hybrid DFT (HSE06) run on MgZr3N in Pmmm, No. 47, pressurized to 8 GPa finished: density of states within about 0.2 eV of the Fermi level = 0.394 states/eV per atom
DFT-PBEsol run on Sn2GeSi in Fmm2, No. 42, -1% (100) biaxial strain finished: density of states within about 0.2 eV of the Fermi level = 0.120 states/eV per atom, energy relative to the unstrained cell = 1.318 meV/atom, mean in-plane stress, positive in tension = -0.740 GPa
DFT-PBEsol run on CuAuSn in I4/mmm, No. 139, ε_[110] = +4.5%, uniaxial finished: density of states within about 0.2 eV of the Fermi level = 0.310 states/eV per atom, uniaxial stress, positive in tension = 2.776 GPa
WC run on TiAuCuZn in F-43m finished: density of states within about 0.2 eV of the Fermi level = 0.457 states/eV per atom, mean Fermi velocity = 3.914 10⁵ m/s
DFT (r2SCAN) run on Ta5W in P-3m1, No. 164, pressurized to 8 GPa finished: density of states within about 0.2 eV of the Fermi level = 1.055 states/eV per atom
DFT (r2SCAN) run on SrAlB2O6 in R-3 finished: density of states within about 0.2 eV of the Fermi level = 0.780 states/eV per atom
HISS+SOC run on WRh3 in P63/mmc, No. 194 finished: density of states within about 0.2 eV of the Fermi level = 0.545 states/eV per atom
hybrid DFT (HSE06) run on Sc2CuGa3 in P3m1 finished: density of states within about 0.2 eV of the Fermi level = 0.164 states/eV per atom, shear modulus (Hill average) = 70.64 GPa, Young's modulus (Hill average) = 168.4 GPa, elastic constant C11 = 193.4 GPa, elastic constant C12 = 63.01 GPa, elastic constant C13 = 40.90 GPa